{"formula": "NaBiSn2Br8", "sg": "P2/m", "xc": "r2SCAN+rVV10", "absolute value of eQV_zz/h at the bismuth nucleus [MHz]": 59.0, "highest nuclear quadrupole resonance frequency of bismuth [MHz]": 9.83, "Vzz at the Sn nucleus [×10²¹ V/m²]": -3.53, "quadrupole asymmetry parameter for tin": 0.64}
{"formula": "Ba2CaReO6", "sg": "P-1", "xc": "r²SCAN", "absolute value of eQV_zz/h at the calcium nucleus [MHz]": 0.058, "highest nuclear quadrupole resonance frequency of calcium [MHz]": 0.012, "Vzz at the Re nucleus [×10²¹ V/m²]": -21.0, "quadrupole asymmetry parameter for rhenium": 0.02, "absolute value of eQV_zz/h at the rhenium nucleus [MHz]": 984, "highest nuclear quadrupole resonance frequency of rhenium [MHz]": 295}
{"formula": "CuNiCo4S8", "sg": "F-43m", "xc": "r²SCAN", "absolute value of eQV_zz/h at the nickel nucleus [MHz]": 3.66, "highest nuclear quadrupole resonance frequency of nickel [MHz]": 1.83, "Vzz at the Co nucleus [×10²¹ V/m²]": -2.68, "quadrupole asymmetry parameter for cobalt": 0.04, "absolute value of eQV_zz/h at the cobalt nucleus [MHz]": 27.2, "highest nuclear quadrupole resonance frequency of cobalt [MHz]": 5.82}
{"formula": "ZnAlPS", "sg": "R3m", "xc": "r²SCAN", "absolute value of eQV_zz/h at the aluminum nucleus [MHz]": 6.05, "highest nuclear quadrupole resonance frequency of aluminum [MHz]": 1.82, "Vzz at the P nucleus [×10²¹ V/m²]": 0.58, "quadrupole asymmetry parameter for phosphorus": 0.00, "Vzz at the S nucleus [×10²¹ V/m²]": 0.45, "quadrupole asymmetry parameter for sulfur": 0.00}
{"formula": "BaPdMoO6", "sg": "P312", "xc": "r²SCAN", "absolute value of eQV_zz/h at the molybdenum nucleus [MHz]": 2.73, "highest nuclear quadrupole resonance frequency of molybdenum [MHz]": 0.818, "Vzz at the O nucleus [×10²¹ V/m²]": 8.96, "quadrupole asymmetry parameter for oxygen": 0.29, "absolute value of eQV_zz/h at the oxygen nucleus [MHz]": 5.55, "highest nuclear quadrupole resonance frequency of oxygen [MHz]": 1.64}
{"formula": "BaSrCrO4", "sg": "P21/m", "xc": "r2SCAN+U", "absolute value of eQV_zz/h at the strontium nucleus [MHz]": 46.3, "highest nuclear quadrupole resonance frequency of strontium [MHz]": 7.59, "Vzz at the Cr nucleus [×10²¹ V/m²]": -1.67, "quadrupole asymmetry parameter for chromium": 0.61, "absolute value of eQV_zz/h at the chromium nucleus [MHz]": 6.05, "highest nuclear quadrupole resonance frequency of chromium [MHz]": 3.21}
{"formula": "Ti2Zn2Al7", "sg": "C2/m", "xc": "r²SCAN", "absolute value of eQV_zz/h at the zinc nucleus [MHz]": 16.6, "highest nuclear quadrupole resonance frequency of zinc [MHz]": 4.47}
{"formula": "MgBeTe2", "sg": "I-42d", "xc": "r2SCAN+rVV10", "absolute value of eQV_zz/h at the beryllium nucleus [MHz]": 0.026, "highest nuclear quadrupole resonance frequency of beryllium [MHz]": 0.013, "Vzz at the Te nucleus [×10²¹ V/m²]": -9.13, "quadrupole asymmetry parameter for tellurium": 0.76}
{"formula": "Ti8PdSi2Sb4", "sg": "I-42m", "xc": "r²SCAN", "absolute value of eQV_zz/h at the palladium nucleus [MHz]": 1.83, "highest nuclear quadrupole resonance frequency of palladium [MHz]": 0.550, "Vzz at the Si nucleus [×10²¹ V/m²]": 3.66, "quadrupole asymmetry parameter for silicon": 0.11, "Vzz at the Sb nucleus [×10²¹ V/m²]": 6.42, "quadrupole asymmetry parameter for antimony": 0.89}
{"formula": "SrMgSn3", "sg": "I-4m2", "xc": "r²SCAN", "absolute value of eQV_zz/h at the magnesium nucleus [MHz]": 1.97, "highest nuclear quadrupole resonance frequency of magnesium [MHz]": 0.592}
{"formula": "KCuCdF6", "sg": "Imma", "xc": "r²SCAN", "absolute value of eQV_zz/h at the copper nucleus [MHz]": 36.3, "highest nuclear quadrupole resonance frequency of copper [MHz]": 18.1, "Vzz at the Cd nucleus [×10²¹ V/m²]": -11.2, "quadrupole asymmetry parameter for cadmium": 0.98}
{"formula": "TaPdAu2", "sg": "P21/m", "xc": "r²SCAN", "absolute value of eQV_zz/h at the palladium nucleus [MHz]": 79.6, "highest nuclear quadrupole resonance frequency of palladium [MHz]": 22.5}
{"formula": "CaRhZnGa2", "sg": "I-4m2", "xc": "r²SCAN", "absolute value of eQV_zz/h at the gallium nucleus [MHz]": 16.8, "highest nuclear quadrupole resonance frequency of gallium [MHz]": 8.96}
{"formula": "Ba2Zn15Ga2", "sg": "R-3m", "xc": "r²SCAN", "absolute value of eQV_zz/h at the gallium nucleus [MHz]": 21.6, "highest nuclear quadrupole resonance frequency of gallium [MHz]": 10.8}
{"formula": "NaBaIr", "sg": "R-3m", "xc": "r²SCAN", "absolute value of eQV_zz/h at the barium nucleus [MHz]": 40.0, "highest nuclear quadrupole resonance frequency of barium [MHz]": 20.0}
{"formula": "MoPd3Pt3", "sg": "P63/m", "xc": "r²SCAN", "absolute value of eQV_zz/h at the palladium nucleus [MHz]": 63.9, "highest nuclear quadrupole resonance frequency of palladium [MHz]": 18.6}